First-principles data

Q: What does r²SCAN give for hexagonal magnesium nickel aluminum germanide (Mg$_{3}$NiAl$_{3}$Ge$_{2}$) (space group No. 189)?
A: The ε$_{2}$^inter(0.5 eV) is 14, the ε$_{2}$^inter(0.75 eV) is 22, the ε$_{2}$^inter(1 eV) is 13, the ε$_{2}$^inter(1.25 eV) is 13, the ε$_{2}$^inter(1.5 eV) is 31 and the ε$_{2}$^inter(2 eV) is 37.

Q: What does r²SCAN give for monoclinic Ba-Zn-Ga compound BaZnGa (space group No. 12)?
A: The n(Ba 5p) per atom summed over filled states is 6.0, the centre of gravity of the occupied Ba 5p states with respect to the Fermi energy is -14.01 eV, the n(Zn 3d) per atom summed over filled states is 10, the centre of gravity of the occupied Zn 3d states with respect to the Fermi energy is -7.23 eV, the n(Ga 4s) per atom summed over filled states is 1.6 and the centre of gravity of the occupied Ga 4s states with respect to the Fermi energy is -6.00 eV.